{"compound": "fluorinated α-Al2O3(1-102) with 8.2 terminal F and 8.2 bridging F per nm²", "system": "recoil ejection of AlF from the surface, kick along the outward normal to the group AlF as a whole with ligands that it shared with its neighbours, which has 5 Al-O and 2 F-Al bonds to the surface and whose Al lies 3.19 Å below the highest atom, 1.22 nm² cell at 0 K, one trajectory after a recoil of 21.16 eV, the departing fragment being the kicked atoms with any ligands that hung on them, less any that have broken away", "method": "r2SCAN molecular dynamics", "force pulling the departing fragment back (at 59.94 fs) [eV/Å]": 2.61, "force pulling the departing fragment back (at 72.04 fs) [eV/Å]": 1.29, "force pulling the departing fragment back (at 87.09 fs) [eV/Å]": 3.46, "force pulling the departing fragment back (at 105.87 fs) [eV/Å]": -7.61, "force pulling the departing fragment back (at 122.83 fs) [eV/Å]": -2.89, "force pulling the departing fragment back (at 140.15 fs) [eV/Å]": 5.67}
{"compound": "(110)-oriented molybdenum with 1.2 × 10¹⁴ hydrogen atoms/cm² added to its bare surface", "system": "recoil ejection of MoH from the surface, kick along the outward normal to the group MoH as a whole with ligands that it shared with its neighbours, which has 10 Mo-Mo and 2 H-Mo bonds to the surface and whose Mo lies 1.11 Å below the highest atom, 0.84 nm² cell at 0 K, one trajectory after a recoil of 7.852 eV, the departing fragment being the kicked atoms with any ligands that hung on them, less any that have broken away", "method": "r2SCAN molecular dynamics", "force pulling the departing fragment back (at 143.29 fs) [eV/Å]": 0.80, "force pulling the departing fragment back (at 186.95 fs) [eV/Å]": 0.00, "force pulling the departing fragment back (at 236.82 fs) [eV/Å]": 0.23}
{"compound": "fluorinated m-HfO2(001) (7.6 bridging F nm⁻²), further modified with 5.7 nm⁻² of O each replaced by 2 F", "system": "recoil ejection of HfF from the surface, kick along the outward normal to the group HfF as a whole, which has 2 Hf-O and 5 Hf-F bonds to the surface and whose Hf lies 1.61 Å below the highest atom, 1.06 nm² cell at 0 K, one trajectory after a recoil of 7.658 eV, the departing fragment being the kicked atoms with any ligands that hung on them, less any that have broken away", "method": "r2SCAN molecular dynamics", "remark": "may be off, as the trajectory didn't conserve energy well", "force pulling the departing fragment back (at 20.04 fs) [eV/Å]": 3.39, "force pulling the departing fragment back (at 41.04 fs) [eV/Å]": 3.14, "force pulling the departing fragment back (at 65.04 fs) [eV/Å]": 2.50, "force pulling the departing fragment back (at 98.04 fs) [eV/Å]": 2.76, "force pulling the departing fragment back (at 137.04 fs) [eV/Å]": 1.00, "force pulling the departing fragment back (at 188.04 fs) [eV/Å]": 1.33}
{"compound": "2×1-reconstructed Si0.5Ge0.5(100) with one H on each dimer atom, modified by adding O at 1.6 per nm²", "system": "recoil ejection of SiO2 from the surface, kick along the outward normal to the group SiO2 as a whole with ligands that it shared with its neighbours, which has 1 Si-Si, 1 Si-Ge and 2 O-Si bonds to the surface and whose Si lies 2.70 Å below the highest atom, 1.22 nm² cell at 0 K, one trajectory after a recoil of 13.35 eV, the departing fragment being the kicked atoms with any ligands that hung on them, less any that have broken away", "method": "r2SCAN molecular dynamics", "force pulling the departing fragment back (at 102.41 fs) [eV/Å]": 0.50, "force pulling the departing fragment back (at 127.91 fs) [eV/Å]": 0.06, "force pulling the departing fragment back (at 160.91 fs) [eV/Å]": 2.01, "force pulling the departing fragment back (at 220.91 fs) [eV/Å]": -0.01, "force pulling the departing fragment back (at 222.41 fs) [eV/Å]": 0.00, "force pulling the departing fragment back (at 223.91 fs) [eV/Å]": 0.03}